Simulation summary

We ran SevenNet-0 (machine-learned potential) on Ag5 Cd1 In2 (I4/mmm) and found that its ΔHf is -0.05 eV per atom. We ran r2SCAN+D3(BJ) on the Te_Se⁰ defect (next to 3 Ti) in Hf1 Se2 Te2 Ti1 (P3m1) (24-atom cell) and found that its electronic density of states near the Fermi level (within about 0.4 eV) is 0.244 states/eV per atom. When a thin film exposing the (001) face of titanium monosilicide (about 10 Å thick, with Al for the outermost Si) is calculated with DFT (PBE), the work function Φ is 4.20 eV. When C1 Ge1 Pb2 (P4̄m2) is calculated with DFT (PBEsol), the electronic density of states near the Fermi level (within about 0.4 eV) is 0.355 states/eV per atom.